DFT results

crystal & functional & remark & enthalpy barrier at 298 K with respect to the free reactants on the singlet potential energy surface [kJ mol⁻¹] \\
\hline
the gas-phase ligand exchange SiH2ICH2CH3 + Zn(C2H5)2 → SiH2(CH2CH3)2 + Zn(C2H5)I & ωB97M-V//ωB97X-D3(BJ) & not checked against measurements & 81.0 \\